O-deficient orthorhombic Pca2_1 Hf0.5Zr0.5O2 with uncompensated vacancies on 3.12% of the O sites, film orientation (111), 0% biaxial strain, single quasi-random Hf16Zr16O62 supercell, lowest unconstrained path located for switching 32 formula units / r2SCAN+rVV10 / cell volume per cation at the saddle point: 33.21 Å3 / computed energy gap (at the transition state): 1.9 eV
bare Ir(111) surface, band of the bend of CH bonded to two C and Ir (mixed with the C-C stretch of CH bonded to two C and Ir; the highest in wavenumber of 5 such; 2 modes per cell) at the reacting site after the step RuCp2 → Ru(C5H5)* + C5H5*, in-plane cell area of 1.0 nm² / PBEsol (remark: not checked against measurements; the product may have lower forms) / IR band intensity per simulation cell (electric field along the surface normal): 0.1 km/mol